DFT results

Crystal & Symmetry & Case & Functional & Remark & Result & experimental value \\
\hline
In₂BiSbTe₄ & P2/m, no. 10 & neutral vacant Te site (Va_Te) (next to 1 Bi, 3 In and 2 Sb), 32-site supercell, all Δμ = 0 relative to the elemental phases & PET-OMAD-S (machine-learned potential) & - & energy of formation 0.66 eV & - \\
Sr₂ScSbO₆ & I4/m, no. 87 & neutral vacant Sr site (Va_Sr), supercell size: 30 atoms & r²SCAN & - & computed largest energy gap near the Fermi level 4.383 eV; computed energy gap between occupied and unoccupied states 0.000 eV & - \\
wurtzite cadmium(II) selenide & P6₃mc, no. 186 & - & r²SCAN & - & lattice parameter a 4.340 Å; unit-cell edge length c 7.078 Å & a = 6.05 Å \\
LuSc₅IrO₁₂ & P1, no. 1 & - & r²SCAN & - & B0 175 GPa & - \\
Pd5Bi2 & P-1 & neutral Pd vacancy (site 1 of 4), 28-atom cell & r²SCAN & - & density of electronic states g(E) within roughly 0.4 eV on either side of the Fermi level 0.477 states/eV per atom & - \\
Rb₃BiF₆ & R3, no. 146 & neutral vacant Rb site (Va_Rb) (site 1 of 3), supercell size: 30 atoms & GAM & - & net spin magnetisation per cell 1 μ_B; maximum local spin moment 0.253 μ_B & - \\
LaIrZn & Pnma & (010) surface, 8.3 Å film & GGA-PBEsol & - & computed VBM–CBM gap 0.00 eV & - \\
Mg₃Y₂Au₄(101̄0) slab & P3̄m1, no. 164 & 4.1 Å slab & HSE & doubtful: it includes the strain energy of another functional's geometry & surface energy 1.08 J m⁻² & - \\
MgTi₄Rh₅ & P4/mmm, no. 123 & - & r²SCAN & - & lattice parameter a 3.129 Å; unit-cell edge length c 15.11 Å; crystal density 8.197 g/cm³; mean NN distance 2.653 Å; smallest interatomic separation 2.608 Å & - \\
Co₂Pt₂Ni₃ & C2/m, no. 12 & - & r²SCAN & - & net spin moment 1.00 Bohr magnetons per atom & - \\
Mo9Pt2Ag & P2/m & neutral Ag-on-Pt antisite, 24-atom cell & GGA-PBEsol & - & density of electronic states g(E) within roughly 0.4 eV on either side of the Fermi level 0.748 states/eV per atom & - \\
Sc₁₀Ga₃Sb₃ & P6̄2m, no. 189 & - & GGA-PBEsol & - & density of electronic states g(E) within roughly 0.4 eV on either side of the Fermi level 0.803 states/eV per atom & - \\